Q: What does HSE06 ΔSCF on r2SCAN+rVV10 geometries give for an Al atom (bonded to 2 C and Cl, and to F of the surface) of intact adsorbed AlMe2Cl on AlN(0001) with 75% F coverage relative to the top-layer Al sites (surface concentration Γ = 1.00 nm⁻²) (remark: not checked against measurements; the slab has an unscreened polarization field; at best metastable, as a reacted form is lower; a bond of the surface opens)?
A: The Al 2p3/2 binding energy shift relative to Al bonded to 2 C and Cl in gas-phase AlMe2Cl is 0.75 eV.